We ran r²SCAN+rVV10 on Zn3Cd2Ru4Zr3Sc6 (P-3m1) and found that its shear modulus is 56 GPa and its Young's modulus is 144 GPa.
When BaGeSi (Pnma) is calculated with r2SCAN, the volume is 30 Å³/atom.